| Formula | Space group | System | Theory | Average volume per atom [Å³/atom] |
|---|---|---|---|---|
| O7 Sc1 Si2 Y1 | C2 | - | LDA | 12 |
| Al2 Rh1 Ru2 Ti1 | Cmmm | -1.2% uniaxial strain along [010] | MACE-MPA-0 (machine-learned potential) | 14 |